DFT results

Calculations on Zn3BeS4 (P-43m) with r²SCAN yield a shear modulus G of 42 GPa and a modulus of elasticity of 107 GPa.
Calculations on In3GeO6 (R-3) with r²SCAN yield a shear modulus G of 55 GPa and a modulus of elasticity of 149 GPa.
With r²SCAN, we obtain for Ca6ZrS8 (Fm-3m) a shear modulus G of 37 GPa and a modulus of elasticity of 91 GPa.
Calculations on YTlSn (I41/amd) with r²SCAN+rVV10 yield a shear modulus G of 30 GPa and a modulus of elasticity of 78 GPa.
Calculations on Ta3NbS6 (P6322) with r²SCAN yield a shear modulus G of 77 GPa and a modulus of elasticity of 187 GPa.
Calculations on Zr3GaC2 (P63/mmc) with r²SCAN yield a shear modulus G of 113 GPa and a modulus of elasticity of 272 GPa.
Calculations on CdZnSe2 (Pna21) with r²SCAN+rVV10 yield a shear modulus G of 20 GPa and a modulus of elasticity of 55 GPa.
With r²SCAN+U, we obtain for CaCoTi(PO4)3 (R3c) a shear modulus G of 54 GPa and a modulus of elasticity of 142 GPa.
With r²SCAN, we obtain for La3GaO6 (Cmc21) a shear modulus G of 47 GPa and a modulus of elasticity of 125 GPa.
Calculations on La7Ni3 (P63mc) with r²SCAN yield a shear modulus G of 6 GPa and a modulus of elasticity of 17 GPa.
With r²SCAN+U, we obtain for Dy3CrO6 (R-3) a shear modulus G of 67 GPa and a modulus of elasticity of 177 GPa.
Calculations on Na4ZnP2 (R-3m) with r²SCAN+rVV10 yield a shear modulus G of 14 GPa and a modulus of elasticity of 36 GPa.
Calculations on ZrTi3N4 (Cmmm) with GGA-PBEsol yield a shear modulus G of 184 GPa and a modulus of elasticity of 455 GPa.
Calculations on 1T-titanium(IV) telluride (P-3m1) with r²SCAN+rVV10 yield a shear modulus G of 20 GPa and a modulus of elasticity of 50 GPa.
Calculations on AgCuZnSnTe4 (I-4) with r²SCAN+rVV10 yield a shear modulus G of 19 GPa and a modulus of elasticity of 50 GPa.
Calculations on Sr6Nb2O11 (P1) with r²SCAN yield a shear modulus G of 49 GPa and a modulus of elasticity of 127 GPa.